Calculated properties

Fe2Mn [No. 69]
functional: MEAM (force field)
remark: without LO-TO splitting
maximum zone-center phonon frequency (no LO-TO splitting): 247 cm^-1

HfTiN [Cmmm], +2.4% uniaxial strain along [010]
functional: PBEsol
unit cell dimension a: 6.923 Å
lattice parameter b: 7.651 Å
unit cell dimension c: 3.103 Å
ρ: 9.714 g cm⁻³
average nearest-neighbor distance: 2.126 Å
smallest first-neighbour distance of titanium: 2.072 Å

thallium iodide, two-dimensional crystal, under an in-plane biaxial strain of +2%
functional: PBE
lowest optical-branch frequency at the BZ center (negative for an imaginary mode): 19.24 cm^-1

LiMnNbO4 [No. 95]
functional: PBEsol+U
highest spin magnetic moment among all atomic sites: 4.593 Bohr magnetons